SevenNet-l3i5 (machine-learned potential) predicts that a neutral vacancy on the In sublattice (site 1 of 2) in Zn$_3$In$_2$Ge$_3$N$_8$ in Cmm2 (32 atoms per supercell, pure elements as reference) (remark: doubtful: the cell, or its vacuum, may be too small for this result) has an energy of formation of 1.76 eV.